{"formula": "Mg2La3In", "sg": "P4/mmm", "case": "(110) surface, 13.8 Å film", "xc": "DFT-PBEsol", "surface energy [J/m2]": 0.8}
{"formula": "ordered AgSn0.5Ge0.5Te2", "sg": "Fmm2, No. 42", "xc": "DFT (LDA)", "density of states within about 0.4 eV of the Fermi level [states/eV per atom]": 0.224}
{"formula": "gadolinium yttrium copper oxide (GdY3Cu2O8)", "sg": "Amm2, No. 38", "xc": "MACE-MPA-0 (machine-learned potential)", "formation energy [eV/atom]": -2.8}
{"formula": "InSnI3", "sg": "Cmcm", "case": "Se substituting for I (site 2 of 2), 1 in 18", "xc": "DFT-HSE06", "substitution energy [eV]": 0.8}
{"formula": "(100) intermetallic TaWMo2 surface", "sg": "Immm, No. 71", "case": "11.1 Å film", "xc": "DFT-HSE06", "density of states within about 0.2 eV of the Fermi level [states/eV per atom]": 0.542}
{"formula": "intermetallic Li2AuSn2", "sg": "I41/amd, No. 141", "xc": "BEEF-vdW", "remark": "doubtful: it includes the strain energy of another functional's geometry", "formation energy [eV/atom]": -0.4}
{"formula": "Ti2GeN", "sg": "R-3m, No. 166", "case": "Si-on-Ge substitution (SiGe), 1 in 7", "xc": "DFT-r2SCAN", "density of states within about 0.4 eV of the Fermi level [states/eV per atom]": 0.645}
{"formula": "(10-10) 2H-AgAlO2 surface", "case": "12.5 Å film", "xc": "HISS", "ionization energy [eV]": 6.3}
{"formula": "orthorhombic LaYO3", "sg": "Pnma", "case": "Lu substituting for Y, 1 in 8", "xc": "DFT-HSE06", "calculated widest gap near the Fermi level [eV]": 6.356, "calculated gap between filled and empty levels [eV]": 6.356}
{"formula": "ordered Hf0.5Zr0.5Se1.5Te0.5", "sg": "C2/m, No. 12", "case": "neutral Zr antisite on the Hf site (ZrHf), 36-atom cell", "xc": "r²SCAN+D3(BJ)", "mean outward shift of the defect site's first shell of neighbours [Å]": 0.020, "largest shift of a host atom [Å]": 0.023}
{"formula": "ordered PtS0.5SeTe0.5", "sg": "P21, No. 4", "case": "freestanding sheet, 2 layers", "xc": "rev-vdW-DF2", "calculated band gap [eV]": 1.1}
{"formula": "Na2TiTeO6", "sg": "R3, No. 146", "xc": "GW (G₀W₀@r²SCAN)", "calculated widest gap near the Fermi level [eV]": 5.111, "calculated gap between filled and empty levels [eV]": 5.111}
{"formula": "Fe5Pt2Pd2Ni", "sg": "P4mm", "xc": "SevenNet-0 (machine-learned potential)", "lowest optical phonon at the zone centre (negative if imaginary) [cm⁻¹]": 40.43}
{"formula": "MgZnGa4Se6Te2", "sg": "C2", "xc": "SCAN", "remark": "doubtful: it includes the strain energy of another functional's geometry", "formation energy [eV/atom]": -0.7}
{"formula": "iridium germanide (Ir3Ge)", "sg": "I4/mcm, No. 140", "case": "(101) surface plane, 8.8 Å film", "xc": "DFT-HSE06", "calculated band gap [eV]": 0.0}
{"formula": "(110) intermetallic ThNiPb surface", "sg": "F-43m, No. 216", "case": "9.3 Å film", "xc": "DFT-PBEsol", "ionization energy [eV]": 3.5}
{"formula": "(10-10) intermetallic Ti2Ni3Cu3 surface", "sg": "R32, No. 155", "case": "5.9 Å film", "xc": "DFT-HSE06", "density of states within about 0.2 eV of the Fermi level [states/eV per atom]": 0.502}
{"formula": "Ca4TeSF4", "sg": "Cmmm, No. 65", "xc": "PET-MAD-S 1.6 (machine-learned potential)", "transverse speed of sound in a polycrystal [km/s]": 2.831, "elastic Debye temperature [K]": 357.8}
{"formula": "SnPt2S2Se4", "sg": "P3m1, No. 156", "case": "neutral vacant Se site (VSe) (site 2 of 4), 36-atom cell", "xc": "rVV10", "density of states within about 0.4 eV of the Fermi level [states/eV per atom]": 0.266}
{"formula": "ZrNb2Mo", "sg": "P4/mmm", "case": "(110) surface, 4.6 Å film", "xc": "DFT-HSE06", "remark": "doubtful: it includes the strain energy of another functional's geometry", "surface energy [J/m2]": 2.1}
{"formula": "titanium copper germanide (Ti3Cu4Ge2)", "sg": "P31m, No. 157", "case": "neutral Ge antisite on the Cu site (GeCu) (12-fold site), 27-atom cell", "xc": "HISS", "density of states within about 0.4 eV of the Fermi level [states/eV per atom]": 0.368}
{"formula": "strontium ruthenium nickel oxide (SrRuNiO6)", "sg": "P312, No. 149", "case": "Mn-on-Ru substitution (MnRu), 25% Mn", "xc": "HSE03", "net spin moment of the cell [μB]": 7, "largest spin moment on one atom [μB]": 2.152}
{"formula": "K3Cl2I", "sg": "P-3m1, No. 164", "xc": "DFT-r2SCAN", "hole mass (harmonic mean over directions) [m_e]": 1.322}
{"formula": "CuAl2PSe2", "sg": "F222", "xc": "DFT-r2SCAN", "hole mass (harmonic mean over directions) [m_e]": 0.550, "shear modulus (Hill average) [GPa]": 36.43, "Young's modulus (Hill average) [GPa]": 94.65, "Poisson's ratio (Hill average)": 0.299, "longitudinal speed of sound in a polycrystal [km/s]": 5.638, "transverse speed of sound in a polycrystal [km/s]": 3.018}